DFT results

Compound & System & Functional & Remark & log10(R_Mo(110)/R_SiO2) for uptake at 150 °C & log10(R_Mo(110)/R_SiO2) for uptake at 250 °C & log10(R_Mo(110)/R_SiO2) for uptake at 350 °C \\
\hline
bare Mo(110) as against amorphous SiO2 with 4.1 × 10¹⁴ OH/cm² & initial uptake of bis(diethylamino)silane after the inhibitor aniline (100 Pa; a layer with a one-molecule gap in each cell wherever it stays), precursor at 10 Pa & transition-state theory on rev-vdW-DF2//r2SCAN+rVV10 (no better than guessing on published processes) & this method missed its lab check on sticking probabilities; first steps on ideal surfaces, not a film's selectivity; one patch of a glass that a learned potential made; the reference surface relaxed to a lower form; the slab has a lower form; this approach missed its lab check on selectivity; uptake on Mo(110) may be too high & 0.4 & 1.7 & 2.7 \\